Ba3SrBiO6 (space group R-3), (01-12) surface, ending in half a plane of Ba2Sr2 over O, from the bulk band edges by HSE06 => electron affinity 0.84 eV